At the r2SCAN level, orthorhombic VCoNi6 (Amm2, No. 38) shows a stiffness coefficient c44 of 146 GPa, a stiffness coefficient c55 of 155 GPa and a stiffness coefficient c66 of 145 GPa.
At the r2SCAN level, orthorhombic ScCo2Al (Pmma, No. 51) shows a formation energy per atom of -0.33 eV/atom.